Simulation summary

Formula  Space group  System  experiment  Theory  Remark  Result
Li2NaRbSe2  P4mm  in the unit cell of RbNaLi2S2  -  HSE06  -  calculated band-gap energy 3.06 eV
silver plumbite  C2/c  +1.2% biaxial strain parallel to (010)  -  r2SCAN  -  largest Ag–ligand distance in the first coordination shell 2.106 Å; εzz (z normal to the (010) plane) -1.748 %
HfIn4Ta  P4/mmm  -  -  HISS+SOC  -  lowest ω_opt(Γ) (< 0 if imaginary) 63.65 cm^-1
Mg2SnGeAs4  I-4  -  -  HSE06  -  electron band mass 0.10 m0
SrCu2SiS3Se  P1  -  -  r²SCAN+D4  -  relative permittivity εr (electronic contribution, averaged over directions) 5.982; directionally averaged long-wavelength refractive index 2.446
Cd3Hg3S4Se2  P3m1  -  -  r2SCAN  -  E_form -0.52 eV/atom
4H-silicon carbide  P6_3mc  at a pressure of 5 GPa  SiC (4H, P63mc) at ambient pressure: band gap = 3.23 eV (300 K)  HSE06  -  calculated band-gap energy 3.23 eV
Sc3Sn  P6_3/mmc  in the unit cell of Ti3Sn  -  HSE06  -  average DOS within approximately ±0.2 eV of the Fermi level 1.132 states/eV per atom
Br2Sr2Te  R-3m  [0001] axis strained uniaxially by +0.75%  -  MACE-MPA-0+D3(BJ) (machine-learned potential)  -  volume per atom 36.6 Å³ per atom
Cd5S4Te  R3m  -  -  LDA  -  bulk modulus 63 GPa
C2Hf2NbTi  Pm  -  -  MACE-MPA-0 (machine-learned potential)  -  lowest ω_opt(Γ) (< 0 if imaginary) 105.7 cm^-1
LuO6Sc3  R3  -  -  PBEsol  -  static k value 19.3
Cs2Te5  C2/m  -  -  PBEsol  without LO-TO splitting  highest-frequency Γ mode without LO–TO splitting 150 cm^-1
Al2Ga3N4P  Cm  -2% biaxial strain parallel to (010)  -  PBEsol  without LO-TO splitting  highest-frequency Γ mode without LO–TO splitting 716 cm^-1
B2W3  P4/mbm  -  -  HISS  -  average DOS within approximately ±0.2 eV of the Fermi level 0.321 states/eV per atom; GH 222.4 GPa; modulus of elasticity (Hill average) 558.0 GPa; elastic stiffness constant C11 684.5 GPa; elastic stiffness constant C12 206.4 GPa; elastic stiffness constant C13 251.5 GPa
Ga2ScYZn2  P-3m1  -  -  PBEsol  -  ab-plane ρ × λ 12.46 10⁻¹⁶ Ω m²; ρ × λ parallel to the c axis 25.07 10⁻¹⁶ Ω m²; polycrystalline Poisson's ratio ν (Hill average) 0.206; polycrystalline P-wave velocity 5.285 km/s; shear sound speed (polycrystalline) 3.214 km/s; Debye temperature from elastic constants 402.2 K
Cl4PoTe3  Cm  -  -  LDA  doubtful: it relaxed to a cell whose proportions differ from the given one's by over 8%  harmonic average of the effective mass of holes over crystal directions 0.484 m0; GH 14.57 GPa; modulus of elasticity (Hill average) 36.71 GPa; maximum zone-centre phonon frequency ω_max of the modelled cell 265.2 cm^-1; PoCl–TeCl mixing energy (C2/m endmembers as reference) 2.084 meV per atom; polycrystalline Poisson's ratio ν (Hill average) 0.260
CuHfSi2  P4/nmm  -1.2% biaxial strain parallel to (001)  -  PBEsol  -  lowest ω_opt(Γ) (< 0 if imaginary) 109.6 cm^-1
F2Fe2OPb2S2  I4/mmm  at a pressure of 2 GPa  -  r2SCAN  doubtful: two programs disagree under PBEsol  electron spin polarization in an energy window around EF -99.61 %
IrSbZr  F-43m  -  -  PBEsol  -  harmonic average of the effective mass of holes over crystal directions 0.361 m0; GH 74.50 GPa; modulus of elasticity (Hill average) 194.2 GPa; elastic stiffness constant C11 257.9 GPa; elastic stiffness constant C12 118.3 GPa
As2O6Sr  P-31m  -  -  PBEsol  -  maximum zone-centre phonon frequency ω_max of the modelled cell 726.7 cm^-1
orthorhombic BaSi2  Pnma  -1% uniaxial strain along [010]  -  PBEsol  doubtful  static k value 20.4
Al6NbTi  C2/m  -  -  PBEsol  -  lowest ω_opt(Γ) (< 0 if imaginary) 162.6 cm^-1; electron-phonon coupling constant λ 0.153; electronic MFP λe (T = 300 K) 13.71 nm
Pd3Ir3GeSi2  P-6  -  -  r2SCAN  -  volume per atom 14.4 Å³ per atom